With vdW-DF-cx, we obtain for Zn2Cu (P4/nmm, No. 129) (-3.6% biaxial strain in the (001) plane, other dimensions held) a calculated band gap of 0.00 eV.

Calculations on La2LuScO6 (P-6m2) with revPBE0+SOC yield a calculated band gap of 3.83 eV.